overlayer of CH3C species on the NiSi(010) slab terminated by both Ni and Si atoms (bulk axes b < a < c), slab area 1.16 × 10⁻¹⁴ cm² per cell by rev-vdW-DF2 (remark: the surface itself rearranges) => work function (8.7 per nm²) 3.79 eV, mean Bader charge per adsorbate (8.7 per nm²) -1.29 e, work function (11.3 per nm²) 3.53 eV, mean Bader charge per adsorbate (11.3 per nm²) -1.26 e
an adlayer of SiCl on Si-terminated NiSi2(111), 1.15 nm² cell by rev-vdW-DF2 (remark: lies above a mixture of thinner and denser layers in rev-vdW-DF2) => work function (1.7 per nm²) 4.92 eV, mean Bader charge per adsorbate (1.7 per nm²) 0.04 e, work function (6.1 per nm²) 5.02 eV, mean Bader charge per adsorbate (6.1 per nm²) 0.07 e, work function (9.5 per nm²) 5.55 eV, mean Bader charge per adsorbate (9.5 per nm²) 0.05 e
OH/Mo(110), slab area 1.12 × 10⁻¹⁴ cm² per cell by rev-vdW-DF2 => work function (8.0 per nm²) 3.37 eV, mean Bader charge per adsorbate (8.0 per nm²) -0.62 e, work function (10.7 per nm²) 3.94 eV, mean Bader charge per adsorbate (10.7 per nm²) -0.59 e, work function (14.3 per nm²) 3.70 eV, mean Bader charge per adsorbate (14.3 per nm²) -0.58 e
atomic Cl adlayer on Si-terminated TiSi(210) (b < c < a), slab area 0.97 × 10⁻¹⁴ cm² per cell by rev-vdW-DF2 => work function (8.2 per nm²) 5.36 eV, mean Bader charge per adsorbate (8.2 per nm²) -0.62 e, work function (10.3 per nm²) 5.50 eV, mean Bader charge per adsorbate (10.3 per nm²) -0.60 e
S-adsorbed NiAl(110) (θ = 8.7 S/nm², initially adsorbate-free surface), periodic surface cell, 0.92 nm² in area by RPBE//r2SCAN+rVV10 (remark: a rebuilt layer, which a real surface needn't reach; r2SCAN+rVV10 missed its lab check on level shifts) => work function 5.31 eV, change in work function from the unmodified surface 0.69 eV
epitaxial Ag film lattice-matched in plane to single-layer MoS2, 3 ML by r2SCAN+rVV10 => work function 3.89 eV, shortest distance from the first layer to substrate S 2.53 Å, Bader charge per atom of the first layer 0.07 e, magnitude of the top layer's Hirshfeld spin moment per atom 0.00 μB, top layer's d-band centre relative to the Fermi level -4.30 eV
tetragonal molybdenum disilicide (MoSi2) (space group I4/mmm), freestanding [110]-oriented nanowire, 1.65 nm in diameter,, 72 atoms/cell, cell formula Mo24Si48 by RPBE on rescaled r2SCAN geometries (remark: this method missed its lab check on elements' work functions) => work function 4.31 eV
O-adsorbed RuAl(110) (θ = 8.0 O/nm², initially adsorbate-free surface), periodic surface cell, 1.00 nm² in area by r2SCAN+rVV10 (remark: a rebuilt layer, which a real surface needn't reach; r2SCAN+rVV10's magnetism here may be an artefact; this method missed its lab check on level shifts) => work function 4.97 eV, change in work function from the unmodified surface 0.14 eV
N-covered Ir(111) surface (atomic N adlayer), slab area 1.03 × 10⁻¹⁴ cm² per cell by rev-vdW-DF2 => work function (7.8 per nm²) 6.30 eV, mean Bader charge per adsorbate (7.8 per nm²) -0.67 e, work function (9.7 per nm²) 6.52 eV, mean Bader charge per adsorbate (9.7 per nm²) -0.64 e, work function (11.6 per nm²) 6.80 eV, mean Bader charge per adsorbate (11.6 per nm²) -0.62 e
hexagonal tungsten carbide (WC) (space group P-6m2), freestanding [2-1-10]-oriented nanowire, 0.6 nm in diameter,, 8 atoms/cell, cell formula W4C4 by r2SCAN (remark: this method missed its lab check on elements' work functions) => work function 4.80 eV
F-covered Al(111) at a coverage of 10.9 F atoms/nm², starting from the clean surface, periodic surface cell, 0.83 nm² in area by r2SCAN+rVV10 (remark: a rebuilt layer, which a real surface needn't reach; this method missed its lab check on level shifts) => work function 5.62 eV, change in work function from the unmodified surface 1.43 eV
pseudomorphic W film on Fe(100), 1 ML coverage by r2SCAN+rVV10 => work function 4.85 eV, shortest distance from the first layer to substrate Fe 2.52 Å, Bader charge per atom of the first layer 0.05 e, magnitude of the top layer's Hirshfeld spin moment per atom 0.41 μB, top layer's d-band centre relative to the Fermi level -0.05 eV
pseudomorphic Ag film on W(110), 1 ML coverage by r2SCAN+rVV10 => work function 4.55 eV, shortest distance from the first layer to substrate W 2.86 Å, Bader charge per atom of the first layer -0.16 e, magnitude of the top layer's Hirshfeld spin moment per atom 0.00 μB, top layer's d-band centre relative to the Fermi level -4.57 eV
an adlayer of CH on Al-terminated θ-CuAl2(001), 1.46 nm² cell by rev-vdW-DF2 (remark: the surface itself rearranges) => work function (9.6 per nm²) 3.88 eV, mean Bader charge per adsorbate (9.6 per nm²) -2.09 e
coherently strained Ta film on bare TiN(100), 2 ML by r2SCAN+rVV10 => work function 4.76 eV, shortest distance from the first layer to substrate N 2.14 Å, Bader charge per atom of the first layer 0.36 e, magnitude of the top layer's Hirshfeld spin moment per atom 0.00 μB, top layer's d-band centre relative to the Fermi level 0.95 eV
TaAs (space group I41md), free-standing 1.24 nm diameter [100] nanowire, 24 atoms per repeat, as Ta12As12 by r2SCAN (remark: this method missed its lab check on elements' work functions; partly reconstructed from the ideal cut; magnetic here, unlike the bulk, perhaps spuriously) => work function 4.31 eV
pseudomorphic Zn on Au(111), 2 monolayers by r2SCAN+rVV10 => work function 4.61 eV, shortest distance from the first layer to substrate Au 2.68 Å, Bader charge per atom of the first layer 0.25 e, magnitude of the top layer's Hirshfeld spin moment per atom 0.00 μB
an adlayer of BH on Ru(10-11), 0.93 nm² cell by rev-vdW-DF2 => work function (9.7 per nm²) 5.46 eV, mean Bader charge per adsorbate (9.7 per nm²) -0.04 e, work function (11.9 per nm²) 5.29 eV, mean Bader charge per adsorbate (11.9 per nm²) -0.03 e, work function (15.1 per nm²) 5.52 eV, mean Bader charge per adsorbate (15.1 per nm²) 0.00 e
Nb (space group Im-3m), free-standing 2.99 nm thick (100) film, 18 atomic layers by r2SCAN (remark: this method missed its lab check on elements' work functions) => work function 3.49 eV
pseudomorphic Ni film on W(100), 2 ML by r2SCAN+rVV10 (remark: the slab's magnetism may be an artefact) => work function 4.04 eV, shortest distance from the first layer to substrate W 2.53 Å, Bader charge per atom of the first layer -0.38 e, magnitude of the top layer's Hirshfeld spin moment per atom 0.03 μB, top layer's d-band centre relative to the Fermi level -1.26 eV
an adlayer of CH3C on Al/Co-terminated CoAl(110), 0.91 nm² cell by rev-vdW-DF2 (remark: the program warned about an electronic state) => work function (8.8 per nm²) 3.29 eV, mean Bader charge per adsorbate (8.8 per nm²) -0.89 e
O-covered Rh(100) at a coverage of 10.5 O atoms/nm², starting from the clean surface, periodic surface cell, 1.15 nm² in area by RPBE//r2SCAN+rVV10 (remark: a rebuilt layer, which a real surface needn't reach; r2SCAN+rVV10 missed its lab check on level shifts) => work function 5.85 eV, change in work function from the unmodified surface 0.93 eV
(CH3)3CN adlayer on the Mo/N-terminated β-Mo2N(001) surface, slab area 1.62 × 10⁻¹⁴ cm² per cell by rev-vdW-DF2 => work function (0.6 per nm²) 3.84 eV, mean Bader charge per adsorbate (0.6 per nm²) -0.93 e, work function (1.2 per nm²) 3.61 eV, mean Bader charge per adsorbate (1.2 per nm²) -0.93 e, work function (1.9 per nm²) 3.45 eV, mean Bader charge per adsorbate (1.9 per nm²) -0.93 e
pseudomorphic Au on Rh(111), 1 monolayer by r2SCAN+rVV10 (remark: the slab's magnetism may be an artefact) => work function 5.29 eV, shortest distance from the first layer to substrate Rh 2.90 Å, Bader charge per atom of the first layer -0.07 e, magnitude of the top layer's Hirshfeld spin moment per atom 0.00 μB, top layer's d-band centre relative to the Fermi level -4.10 eV
N-covered Ni(111) surface (atomic N adlayer), slab area 0.85 × 10⁻¹⁴ cm² per cell by rev-vdW-DF2 => work function (18.9 per nm²) 7.74 eV, mean Bader charge per adsorbate (18.9 per nm²) -0.50 e
orthorhombic titanium disilicide (TiSi2) (space group Fddd), freestanding 0.64 nm (001) film, a < b < c, 3 atomic layers thick by RPBE on rescaled r2SCAN geometries (remark: this method missed its lab check on elements' work functions) => work function 3.69 eV
CH3 adlayer on Si-terminated Mo5Si3(110), slab area 1.01 × 10⁻¹⁴ cm² per cell by rev-vdW-DF2 (remark: a forced packing, past saturation) => work function (11.9 per nm²) 3.75 eV, mean Bader charge per adsorbate (11.9 per nm²) -0.58 e
pseudomorphic Au film on Pd(110), 3 ML by r2SCAN+rVV10 (remark: the program warned about an electronic state; the slab's magnetism may be an artefact) => work function 5.13 eV, shortest distance from the first layer to substrate Pd 2.79 Å, Bader charge per atom of the first layer -0.05 e, magnitude of the top layer's Hirshfeld spin moment per atom 0.00 μB, top layer's d-band centre relative to the Fermi level -3.45 eV
pseudomorphic Al film on Os(0001), 1 ML coverage by r2SCAN+rVV10 => work function 4.47 eV, shortest distance from the first layer to substrate Os 2.67 Å, Bader charge per atom of the first layer 1.09 e, magnitude of the top layer's Hirshfeld spin moment per atom 0.00 μB
adlayer of CuCp on Cu(111), slab area 0.9 × 10⁻¹⁴ cm² per cell by rev-vdW-DF2 (remark: lies above a mixture of thinner and denser layers in rev-vdW-DF2) => work function (2.2 per nm²) 4.43 eV, mean Bader charge per adsorbate (2.2 per nm²) -0.10 e
an adlayer of C2H5 on Al/Ir-terminated IrAl(110), 1.02 nm² cell by rev-vdW-DF2 => work function (1.0 per nm²) 4.99 eV, mean Bader charge per adsorbate (1.0 per nm²) -0.17 e, work function (2.0 per nm²) 4.81 eV, mean Bader charge per adsorbate (2.0 per nm²) -0.18 e, work function (2.9 per nm²) 4.66 eV, mean Bader charge per adsorbate (2.9 per nm²) -0.19 e
pseudomorphic Pt overlayer on clean cubic TaN(100), 2 ML by r2SCAN+rVV10 (remark: includes a change of the substrate itself; a soft, vacancy-free slab, unlike the real crystal; the slab's layers can slide, which moves energies by 0.2 eV) => work function 5.77 eV, shortest distance from the first layer to substrate Ta 2.35 Å, Bader charge per atom of the first layer -0.29 e, magnitude of the top layer's Hirshfeld spin moment per atom 0.00 μB, top layer's d-band centre relative to the Fermi level -1.88 eV